Calculated properties

Cl loss from adsorbed Si2Cl6 to give SiCl2SiCl3* and Cl* on the Co/Si termination of CoSi(100) after preadsorption of 3.4 CO/nm², supercell area of 1.17 nm²; rev-vdW-DF2; r(Si···Cl) of the scissile bond in the transition structure 2.46 Å; magnitude of the imaginary vibrational wavenumber at the saddle point, slab kept rigid 76 cm^-1; net atomic Bader charges summed over the adsorbate in the transition state -0.58 e; ZPE correction to the forward barrier -0.01 eV